Simulation summary

Ir(100) with adsorbed CC(O)CCO was studied in rev-vdW-DF2, where its closest C(ads)–Ir(surf) contact equals 1.94 Å, its longest C-C bond length in the adsorbate equals 1.53 Å and its r_max(C–O), adsorbate-internal bonds equals 1.21 Å.